At the r2SCAN+rVV10 level, initially bare CoSi2(111), ending in a Si-Co-Si trilayer, after adsorbing 12.8 F per nm² (1.10 nm² cell) (remark: a rebuilt layer, which a real surface needn't reach; from a provisional projection) shows an initial-state average ICOHP of the back bonds to Co left unbroken, for surface Si that gains 1 added F neighbours of -2.43 eV and a ⟨ICOHP⟩ of intact Si–Co backbonds, after modification, surface Si with 1 added F of -2.09 eV.